## MoO2H [Pmn2_1, no. 31]
HSE06, on the structure from r2SCAN+U, of the electrons alone, at long wavelengths results
birefringence: 0.139
index of refraction (n): 2.244

## Ti2CoCaO6 [R3, no. 146]
r2SCAN+U, with HSE06's ε∞ results
total (electronic + ionic) dielectric constant: 30

## Ga3ScO3N2 [P6_3/mmc, no. 194]
HSE06 hybrid DFT results
calculated energy gap: 3.9 eV

## BeCoFe2 [F-43m, no. 216]
r2SCAN meta-GGA results
calculated energy gap: 0.0 eV

## SnBe2GeP4 [I-4, no. 82]
HSE06 with spin-orbit coupling where it matters, averaged at 300 K, over all directions results
direction-averaged hole mass from HSE06: 0.40 mₑ

## PbCa2O4 [Pbam, no. 55]
r2SCAN+rVV10 results
formation enthalpy: -2.4 eV per atom

## Al4CON2 [I-42m, no. 121], temperature: 300
HSE06 hybrid DFT results
c-axis lattice thermal conductivity at room temperature from the Boltzmann transport equation with HSE06: 87.16 W m-1 K-1

## Al4AgCs3O8 [Pca2_1, no. 29]
r2SCAN meta-GGA results
Λ50 at room temperature (phonon BTE, r2SCAN): 1.8 nm
four-phonon scattering fraction for heat-carrying modes at room temperature from the Boltzmann transport equation with r2SCAN: 10.6 %

## Nb2HfON4 [Cmc2_1, no. 36]
Meep, on r2SCAN with the gap of HSE06 results
extinction ratio of the wire grid at 248 nm: 51.0 dB
wire-grid polarizer transmittance at 248 nm: 41 %

## Al2GaTc3Si3 [Pmmn, no. 59]
HSEsol results
average volume per atom: 13 Å³ per atom

## BiRbCs2Te3 [P2_13, no. 198], temperature: 300
Boltzmann equation in r2SCAN+rVV10 results
direction-averaged lattice thermal conductivity κL at room temperature from dispersion-corrected r2SCAN: 0.15 W m-1 K-1
lowest principal lattice thermal conductivity at room temperature from the phonon Boltzmann equation with r2SCAN force constants: 0.15 W m-1 K-1
ratio of largest to smallest principal lattice thermal conductivity at room temperature from the phonon Boltzmann equation at the r²SCAN level: 1.00
average phonon linewidth-to-frequency ratio at room temperature from the Boltzmann transport equation with r2SCAN: 7.05 %
proportion of κL due to wave-like phonon tunnelling at room temperature (Boltzmann equation, r2SCAN): 60.96 %

## NiKF5 [Pna2_1, no. 33], nonmagnetic calculation
r2SCAN meta-GGA results
calculated energy gap: 1.6 eV

## Ge4SbAs7 [Pmc2_1, no. 26]
r2SCAN+rVV10 results
magnetic moment per atom: 0.0 μB per atom

## NiCoZrScAs2 [R3m, no. 160]
Meep, on r2SCAN with the gap of HSE06 results
extinction ratio of the wire grid at 365 nm: 59.6 dB
wire-grid polarizer transmittance at 365 nm: 57 %

## CaIn2Se4 [Cccm]
r2SCAN+rVV10 results
lattice thermal conductivity along the most conductive direction at room temperature (BTE, r2SCAN): 1.95 W m-1 K-1

## ScSmS3 [Pnma, no. 62]
HSE06+D3 results
remark: 4f levels left out
calculated energy gap: 1.0 eV

## Rh6Sn5Bi [P31m]
r2SCAN meta-GGA results
room-temperature resistivity: 22 micro-ohm cm

## AlGe2P [R3m, no. 160]
r2SCAN meta-GGA results
magnetic moment per atom: 0.0 μB per atom

## Bi2Sn2Pt2Ir3Hf4ScTe [Imm2, no. 44]
r2SCAN meta-GGA results
formation enthalpy: -0.9 eV per atom

## Li6SbTe4I3 [R3], temperature: 300
Boltzmann equation in PET-MAD, on a structure that the potential relaxed and DFT didn't results
mean LTC at room temperature (phonon Boltzmann equation, machine-learned force field): 1.23 W m-1 K-1
phonon thermal conductivity in the direction of highest conductivity at room temperature from Boltzmann transport calculations with an ML potential: 1.25 W m-1 K-1
smallest principal value of the MLIP-based BTE lattice thermal conductivity tensor at room temperature: 1.22 W m-1 K-1
MLIP-based Boltzmann-transport lattice thermal conductivity anisotropy (highest/lowest direction) at room temperature: 1.03
isotropic average of κl at room temperature in the absence of isotopic disorder (MLFF-based Boltzmann transport calculation): 1.24 W m-1 K-1
mean frequency-normalised phonon linewidth at room temperature from MLIP-based Boltzmann transport: 3.06 %

## VNb2O4 [Pbcn, no. 60]
r2SCAN+U results
crystal density: 6.21 g/cc
ΔE vs. competing phases: 7 meV per atom

## ZnMgTe2 [Pna2_1, no. 33]
HSE06 hybrid DFT results
calculated minimum direct band gap: 2.74 eV
crystal density: 4.56 g/cc
ΔE vs. competing phases: 13 meV per atom

## AgLiSe [P4/nmm, no. 129]
r2SCAN+D4 results
formation enthalpy: -0.8 eV per atom

## CdZn3Se4 [P21]
r2SCAN+rVV10 results
magnetic moment per atom: 0.0 μB per atom